First-principles data

## tetragonal Y5Au4Al (P4/mmm, tetragonal), (101) surface, thickness t = 3.5 Å
r2SCAN meta-GGA results
surface energy: 1.4 J/m2

## rhombohedral Cd4Se3Te (R3m, rhombohedral), (11-20) surface, thickness t = 10.9 Å
r2SCAN meta-GGA results
surface energy: 0.3 J/m2